{"formula": "In₂Se₂S", "sg": "I4₁md, no. 109", "case": "H interstitial defect", "xc": "DD-RSH-CAM", "remark": "further charges may be stable", "transition level above valence band (+1/-1) [eV]": 2.42, "transition level below conduction band (+1/-1) [eV]": 0.67}
{"formula": "LiCa₇Ge₃H₃", "sg": "Pnma, no. 62", "xc": "r²SCAN with HSE06 band edges", "p type limit above valence band [eV]": -0.05, "n type limit below conduction band [eV]": 0.04}
{"formula": "hexagonal La₂O₃", "case": "Cl interstitial defect", "xc": "r²SCAN with HSE06 band edges", "transition level above valence band (+2/0) [eV]": 1.64, "transition level below conduction band (+2/0) [eV]": 3.65, "transition level above valence band (0/-1) [eV]": 2.14, "transition level below conduction band (0/-1) [eV]": 3.15}
{"formula": "tetragonal KBH₄", "case": "K self-interstitial, in equilibrium with the competing phases the host would decompose into", "xc": "r²SCAN with HSE06 band edges", "remark": "further charges may be stable", "formation energy with Fermi level in mid gap [eV]": -0.55}
{"formula": "(101̄0)-oriented rhabdophane-type NdPO₄ surface", "case": "2 O termination above 2 O and Nd₂P₂, from the bulk band edges", "xc": "HSE06 hybrid DFT", "remark": "4f levels left out", "ionization energy [eV]": 8.6}
{"formula": "MnPt0.5Ir0.5", "sg": "P4/mmm", "case": "random alloy", "xc": "r2SCAN meta-GGA", "mean nearest neighbour distances (Mn–Pt) [Å]": 2.69, "mean nearest neighbour distances (Mn–Ir) [Å]": 2.68, "mean nearest neighbour distances (Pt–Pt) [Å]": 2.79, "mean nearest neighbour distances (Pt–Ir) [Å]": 2.79, "mean nearest neighbour distances (Ir–Ir) [Å]": 2.76}
{"formula": "(101̄0)-oriented SrPd₂Cu₃ surface", "sg": "P6/mmm, no. 191", "case": "a half layer of SrCu termination above Pd", "xc": "r2SCAN meta-GGA", "outer atoms move out from slab middle (Cu) [Å]": -0.27, "outer atoms move out from slab middle (Sr) [Å]": -0.14}
{"formula": "(101̄1)-oriented SrRuTaO₆ surface", "sg": "P312, no. 149", "case": "O termination above O and Ru, from the bulk band edges", "xc": "HSE06 hybrid DFT", "electron affinity [eV]": 4.9}
{"formula": "HfTi6Sn4", "sg": "R-3m", "case": "(01-12) surface, ending in Sn over 2 Ti", "xc": "r2SCAN meta-GGA", "moment within spheres of topmost atoms (Ti) [μB]": 0.45}
{"formula": "PuSe₂Br₂", "sg": "P1̄, no. 2", "xc": "r²SCAN+rVV10", "nearest neighbours (Se–Se) [Å]": 2.31, "nearest neighbours (Pu–Br) [Å]": 2.87}
{"formula": "(101̄0)-oriented Ge₃TeSe₂ surface", "sg": "P3m1, no. 156", "case": "a half layer of GeSe termination above GeTe, from the bulk band edges", "xc": "HSE06 hybrid DFT", "electron affinity [eV]": 4.2}
{"formula": "MgCd4S5", "sg": "R3m", "xc": "r²SCAN+rVV10 with HSE06 band edges", "p type limit above valence band [eV]": 0.02, "n type limit below conduction band [eV]": -0.67}
{"formula": "BaAs₂", "sg": "Pc, no. 7", "case": "As-site Se, 2a (0.72, 0.15, 0.25)", "xc": "HSE06 hybrid DFT", "transition level above valence band (+1/0) [eV]": 0.71, "transition level below conduction band (+1/0) [eV]": 0.11}
{"formula": "Ac₃Si₂S₈I", "sg": "C2/c, no. 15", "xc": "r²SCAN+rVV10 with HSE06 band edges", "remark": "only lower bounds", "p type limit above valence band [eV]": 0.33, "n type limit below conduction band [eV]": 0.75}
{"formula": "SrAu₂Si₂", "sg": "I4/mmm, no. 139", "case": "dilute Ga solute", "xc": "r2SCAN meta-GGA", "remark": "it replaces Si", "heat of solution at saturation [eV]": 0.08, "change of volume [Å³ per solute atom]": 4.1}
{"formula": "Gd3Y13O24", "sg": "C2", "case": "(001) surface, ending in YO3 over 2 Y, from the bulk band edges", "xc": "r2SCAN meta-GGA", "ionization energy [eV]": 5.0}
{"formula": "Bi(TeO3)I", "sg": "P21/c", "case": "(210) surface, ending in Bi over BiTeO2, from the bulk band edges", "xc": "HSE06 hybrid DFT", "ionization energy [eV]": 5.9}
{"formula": "Sr₄NiO₆", "sg": "R3̄c, no. 167", "xc": "r²SCAN+U", "nearest neighbours (Ni–O) [Å]": 1.95, "nearest neighbours (Sr–O) [Å]": 2.43}
{"formula": "(011)-oriented Ti₆Mn₅Si surface", "sg": "Pmmn, no. 59", "case": "Si termination above 2 Ti", "xc": "r2SCAN meta-GGA", "moment within spheres of topmost atoms (Ti) [μB]": 0.98}
{"formula": "Ag₂W₂O₇", "sg": "P1̄, no. 2", "case": "Ag-site Sr, 2i site, fractional coordinates 0.22, 0.83, 0.54, in equilibrium with the competing phases the host would decompose into", "xc": "r²SCAN with HSE06 band edges", "remark": "further charges may be stable", "formation energy with Fermi level at valence band top (charge +1) [eV]": -0.07}
{"formula": "SnS₂", "sg": "Fd3̄m, no. 227", "case": "S-site O", "xc": "r²SCAN with HSE06 band edges", "zero phonon line (electron capture at charge +1) [eV]": 1.84, "relaxation energy (electron capture at charge +1) [eV]": 0.50, "mean phonon energy (electron capture at charge +1) [meV]": 27, "lower bound on the Huang Rhys factor (electron capture at charge +1)": 18.7, "classical barrier to nonradiative capture (electron capture at charge +1) [eV]": 0.91, "emission peak if radiative (electron capture at charge +1) [eV]": 1.35}
{"formula": "sinoite (Si₂N₂O)", "case": "O–vacancy complex (O_N–V_N)", "xc": "PBE0", "remark": "O_N–v_N(+4) can rearrange into a lower defect; O_N–v_N(+4) may not be converged; at or just beyond a band edge in HSE06", "transition level above valence band (+4/+2) [eV]": 0.19, "transition level below conduction band (+4/+2) [eV]": 7.17}
{"formula": "(001)-oriented NdCoGe₃ surface", "sg": "I4mm, no. 107", "case": "Ge termination above Nd", "xc": "r2SCAN meta-GGA", "work function [eV]": 4.6}
{"formula": "(101̄)-oriented Gd₂SiO₅ surface", "sg": "P2₁/c, no. 14", "case": "O termination above 2 O, from the bulk band edges", "xc": "HSE06 hybrid DFT", "electron affinity [eV]": 1.0}
{"formula": "(101̄0)-oriented hexagonal Ni₂Si surface", "case": "a half layer of Ni termination above NiSi", "xc": "r2SCAN meta-GGA", "outer atoms move out from slab middle (Ni) [Å]": -0.28}
{"formula": "PdTiO₄", "sg": "I4₁md, no. 109", "case": "O-site F, Wyckoff position 8b (0, 0.3, 0.5), chemical potentials fixed by the host's decomposition products", "xc": "r²SCAN with HSE06 band edges", "remark": "further charges may be stable", "formation energy with Fermi level in mid gap [eV]": 0.04}
{"formula": "ordered Mg₀.₇₅Hg₀.₂₅S", "sg": "Pmn2₁, no. 31", "case": "Mg self-interstitial, under the most favorable growth conditions for the defect", "xc": "r²SCAN with HSE06 band edges", "remark": "further charges may be stable", "formation energy with Fermi level at valence band top (charge +2) [eV]": -1.33, "formation energy with Fermi level at valence band top (charge +1) [eV]": 0.92, "formation energy with Fermi level at valence band top (charge 0) [eV]": 2.72}
{"formula": "(210)-oriented ScNiP surface", "sg": "Pnma, no. 62", "case": "P termination above Sc", "xc": "r2SCAN meta-GGA", "surface energy [J/m²]": 1.4}
{"formula": "(001)-oriented TaMnIrPt surface", "sg": "Pmmm, no. 47", "case": "TaIr termination above MnPt and, on the other side, MnPt termination above TaIr", "xc": "r2SCAN meta-GGA", "mean surface energy [J/m²]": 2.48, "mean tensile surface stress averaged over directions [N/m]": 5.1}
{"formula": "SrLaGa₃O₇", "sg": "Cmm2, no. 35", "case": "Sr-site Y, under the most favorable growth conditions for the defect", "xc": "r²SCAN with HSE06 band edges", "formation energy with Fermi level in mid gap [eV]": -0.42}
{"formula": "BiGaTeO6", "sg": "P312", "case": "Sn on Bi's site", "xc": "r²SCAN with HSE06 band edges", "remark": "further charges may be stable", "zero phonon line (hole capture at charge -1) [eV]": 1.97, "relaxation energy (hole capture at charge -1) [eV]": 0.77, "mean phonon energy (hole capture at charge -1) [meV]": 63, "lower bound on the Huang Rhys factor (hole capture at charge -1)": 12.2, "classical barrier to nonradiative capture (hole capture at charge -1) [eV]": 0.47, "emission peak if radiative (hole capture at charge -1) [eV]": 1.21}
{"formula": "CaMgSi", "sg": "Pnma, no. 62", "case": "self-trapped electron", "xc": "r2SCAN meta-GGA", "remark": "no self-trapped carrier was found", "trapping energy [eV]": 0.00}